an O vacancy with added N near the interface of amorphous SiO2 on amorphous InGaZnO4, 5.6 Å into the amorphous SiO2 from interface 1 | r2SCAN meta-GGA (remark: one site in one model; one charge is only metastable; the same calculation in HSE06 missed its lab check) | 0/-1 trap level above the valence band edge of amorphous InGaZnO4: 1.96 eV